Compound, Space group, Functional, Remark, Heat of formation [eV/atom], experimental value
monoclinic NaOH, P21/m, RPBE, doubtful: it relaxed to a cell whose proportions differ from the given one's by over 8%, -1.3, NaOH (crystalline II): formation enthalpy = -101.99 kcal/mol (298 K)